Simulation summary

Within rev-vdW-DF2, NiCl$_{2}$ on Ni/Si-terminated NiSi(111) with 3.5 preadsorbed N(CH$_{3}$)$_{2}$ per nm² (simulation cell of 1.16 nm² in the surface plane) (remark: the layer rearranges into a higher form than its reference, and a lower one may exist; it may split as it lands) is found to have a net charge of the adsorbed species by Bader analysis of -1.19 e, an adsorption-induced work function change of 0.33 eV and a top harmonic vibrational frequency of the adsorbed species of 303 cm⁻¹. Within r2SCAN with half a core hole, an O atom (neighbours Ga at 1.83 Å (which has 4 O), Ga at 1.93 Å (5 O), Ga at 1.94 Å (5 O)) in amorphous Ga-Zn oxide (Ga:Zn = 5:1) (defect-free, quenched sample 8, 1 eV broadening, energy scale calibrated to ZnO's measured peak) (remark: such values missed their lab check; a learned potential made the glass) is found to have an onset energy of the oxygen K-edge NEXAFS spectrum at the 0.25 Mb level of 532.95 eV, an intensity-weighted mean energy of the O K-edge absorption (528–548 eV) of 539.68 eV, an energy position of peak 1 of 2 in the O K-edge X-ray absorption near-edge structure of 535.5 eV and an O K-edge absorption peak energy (2nd of 2 peaks) of 541.5 eV. Within ωB97M-V//ωB97X-D3(BJ), gaseous Cr(CO)5(SMe2) (name: pentacarbonyl(dimethyl sulfide)chromium) (remark: not checked against measurements) is found to have an AEA to a weakly bound anionic complex of fragments of 0.80 eV and a vertical detachment energy (VDE) of the anion as a loosely bound fragment complex of 2.40 eV. Within ωB97M-V//ωB97X-D3(BJ), the gas-phase dissociation BMe3(PMe3)⁺ → BMe2(PMe3) + CH3⁺ (remark: not checked against measurements) is found to have a ΔE$_{diss}$(0 K) of 5.29 eV. Within ωB97X-D3(BJ), gaseous NiOCl2 is found to have a net dipole moment of 0.80 D. Within RPBE on rescaled rev-vdW-DF2 geometries, a layer of atomic N on the Al-terminated γ-TiAl(110) surface (indices of the four-atom cell, 4.4 N atoms/nm²) (remark: the same calculation in rev-vdW-DF2 missed its lab check on pure metals) is found to have an E$_{ads}$ per N atom vs. gas-phase NH$_{3}$ − (3/2) H$_{2}$, negative when exothermic of -0.45 eV. A surface Co atom (bonded to 9 Co, and to 2 C and Mo of the adsorbate; 0.3 Å above the adsorbate-free surface's top heavy atom) beside intact adsorbed Mo(C6H6)2 on bare Co(0001) (coverage 1.19 per nm²) was studied in r2SCAN ΔSCF on r2SCAN+rVV10 geometries (remark: its lab check passed, but had no case like this; partly dissociated, with a bond stretched by over 18%; about the mean of a spin-split line), where its Co 2p3/2 BE shift from the substrate signal equals -0.09 eV, its Co 2p3/2 initial-state shift vs. the substrate line equals -0.08 eV and its screening component of the substrate-referenced cobalt 2p3/2 binding-energy shift equals -0.01 eV. Within HSE06 on r2SCAN geometries, an O atom (bonded to 3 In and 1 Ga; to 2 In and 1 Ga without the defect; 3.39 Å from the defect) at interstitial H (charge -1; as a hydroxyl; nearest metals Ga at 2.4 Å, In at 2.5 Å, In at 2.7 Å, In at 2.9 Å and In at 3.0 Å) in a-In-Ga-O (cation ratio In:Ga = 2:1) (remark: such values missed their lab check; a learned potential made the glass; the structure isn't a minimum in HSE06; it may ionize in a larger cell; metals trap two of the electrons, and in HSE06 such forms are almost never as stable as charge +1) is found to have an oxygen-17 quadrupolar coupling C_Q of -4.53 MHz. Within r2SCAN on HSE06 geometries, Si-site Au (Au$_\text{Si}$) in zinc-blende Si$_{0.5}$Ge$_{0.5}$ (space group F$\bar{4}$3m) (an ordered alloy, charge 0, spin 1/2, about Cs symmetry, nucleus: Au with 4 Ge at 2.43 to 2.51 Å, part of the defect, 2.5 Å from the atom with the most spin) (remark: not the lowest state that a search found; the ground state is unsure; sensitive to the k-mesh) is found to have a net unpaired spin inside the atomic Voronoi polyhedron of 0.157 electrons. Within HSE06, the B-O pair (B$_\text{C}$–O$_\text{C}$) in cubic diamond (carbon) (charge 0, spin 1/2, about Cs symmetry, nucleus: C with 3 C at 1.48 Å, with the most spin) is found to have a principal ¹³C hyperfine coupling constant of smallest magnitude of 77.3 MHz, a ¹³C hyperfine tensor eigenvalue with the second-largest absolute value of 77.3 MHz, a principal ¹³C hyperfine coupling constant of largest magnitude of 316 MHz and a core spin-polarisation contribution to the ¹³C Fermi contact term of -95.1 MHz. An O atom (bonded to 1 Si at 1.66 Å and 1 Ta at 1.92 Å with an angle of 141°; 2.7 Å from the defect's centre; 2.2 Å into the amorphous SiO2 from the electrode's outer plane) at interstitial N (2.0 Å into the amorphous SiO2 from the electrode's outer plane) in a stack of amorphous SiO$_{2}$ capacitor with TaN(001) electrodes and 4.0 excess O atoms per nm² was studied in r2SCAN (remark: one small model of the interface; atoms move off their sites), where its Bader charge on O in the ground state equals -1.40 e and its electron gain on the core-hole atom in bands within about 1 eV of the Fermi level equals -0.01. Within HSE06 on r2SCAN geometries, an O atom (bonded to 1 In and 3 Zn; 2.61 Å from the defect) at an O vacancy holding two H (charge +2; as one H on metal and a hydroxyl; the missing O was bonded to 2 In and 1 Ga; nearest metals Ga at 1.8 Å, In at 2.3 Å, In at 2.4 Å, Zn at 3.4 Å and Zn at 3.7 Å) in amorphous oxide with a metal composition of In:Ga:Zn = 5:1:6 (remark: such values missed their lab check; a learned potential made the glass; the sign means little, as η is near 1) is found to have an oxygen-17 quadrupolar coupling C_Q of 4.13 MHz. Zn-site Si (Si$_\text{Zn}$) in cubic zinc telluride (uncharged defect, silicon relaxed away from the ideal site, effectively an interstitial with an adjacent vacancy) was studied in HSE06 (partly with r2SCAN force constants) + T-matrix (remark: not checked against measurements), where its ν$_{res}$, lowest resonant scattering frequency of phonons, sharp or broad, from phase shifts equals 2.5 THz. the polar Pca2₁ phase of HfO$_{2}$ with 6.25 cat.% Y and 3.12 cat.% W (cell and ions relaxed to zero stress, single Hf$_{29}$Y$_{2}$WO$_{64}$ SQS cell) was studied in HSE06 (remark: not checked against measurements), where its bulk modulus (Voigt–Reuss–Hill average) equals 205 GPa and its polycrystalline shear modulus in the Hill approximation equals 112 GPa. wurtzite Zn$_{0.67}$Mg$_{0.33}$O doped with Al (8.33% of cation sites), charge-compensated by cation vacancies (4.17% of cation sites) (stress-free, one Zn$_{26}$Mg$_{16}$Al$_{4}$O$_{48}$ SQS, most favourable unconstrained ferroelectric reversal path identified in a cell of 48 f.u.) was studied in HSE06 on r2SCAN+rVV10 geometries, where its theoretical band gap (at the transition state) equals 3.02 eV. Within HSE06 on r2SCAN geometries, a hydroxyl's O at interstitial H (charge +1) in amorphous InGaZnO4 (remark: such values missed their lab check; a learned potential made the glass; some sites aren't minima in HSE06; some sites include a lasting rearrangement of the glass) is found to have a magnitude of the ¹⁷O quadrupole coupling constant C_Q (e²qQ/h), mean of 4 sites bonded to 2 In of 6.78 MHz, an absolute value of C_Q(¹⁷O), averaged over the 7 sites with 2 In + 1 Ga coordination of 5.35 MHz and an absolute value of C_Q(¹⁷O), averaged over the 9 sites with 1 In + 1 Ga coordination of 6.02 MHz.